Calculated properties

GGA-PBEsol run on orthorhombic InAl3N2PAs (space group Pmm2, #25) finished: volume = 16.4 Å³/atom
r²SCAN run on Cr2MoRu (space group R-3m) finished: volume = 13.1 Å³/atom